[GGA-PBEsol] Li3P [Fm-3m]: harmonic mean of the directional hole effective masses = 0.408 mₑ, Voigt–Reuss–Hill shear modulus = 39.93 GPa, VRH-averaged elastic modulus E = 92.81 GPa, stiffness matrix element C11 = 69.92 GPa, stiffness matrix element C12 = 33.74 GPa
[GFN1-xTB (tight binding)] c-BP, -0.75% (110) biaxial strain: harmonic mean of the directional hole effective masses = 0.240 mₑ, E_strained − E_unstrained = 1.675 meV per atom, avg. in-plane stress (+ = tension) = -3.054 GPa